Calculated properties

crystal	system	functional	remark	result
amorphous InGaZnO4 of low density (4.75 g/cm³)	9 non-hydroxyl O atoms (those within 4 Å of the defect) at interstitial H (charge -1; as a hydroxyl; nearest metals Zn at 2.5 Å, In at 2.9 Å, Ga at 3.3 Å, Ga at 3.4 Å and Zn at 3.6 Å)	r2SCAN	not checked against measurements; a learned potential made the glass; it may ionize in a larger cell; metals trap two of the electrons, and in HSE06 such forms are almost never as stable as charge +1; without the cell's charged background, about 0.2 eV higher per unit of positive charge	mean initial-state ΔEB(O 1s) relative to the same atoms with no defect -0.04 eV
In-Ga-Zn oxide (amorphous, 3:1:2 metal atomic ratio)	11 non-hydroxyl O atoms (those within 4 Å of the defect) at interstitial H (charge +1; as a hydroxyl; nearest metals Zn at 2.5 Å, In at 2.5 Å, Zn at 2.7 Å, In at 2.8 Å and Ga at 3.5 Å)	r2SCAN	not checked against measurements; a learned potential made the glass; includes a lasting rearrangement of the glass; without the cell's charged background, about 0.2 eV higher per unit of positive charge	mean initial-state ΔEB(O 1s) relative to the same atoms with no defect 0.20 eV
In-Ga-Zn oxide (amorphous, 5:1:3 metal atomic ratio)	96 O atoms, sample 4, generated by quenching, no defect introduced	r2SCAN	not checked against measurements; a learned potential made the glass	average initial-state O 1s binding energy shift of the 21 atoms bonded to 3 In and 1 Zn, relative to the average over all O atoms 0.06 eV; average initial-state O 1s binding energy shift of the 9 atoms coordinated by 4 In, relative to the average over all O atoms -0.21 eV; mean deviation of the initial-state 1s binding energy from the all-oxygen average for the 3 oxygen atoms bonded to 1 In, 1 Ga and 1 Zn 0.15 eV; mean deviation of the initial-state 1s binding energy from the all-oxygen average for the 6 oxygen atoms bonded to 1 In, 1 Ga and 2 Zn 0.46 eV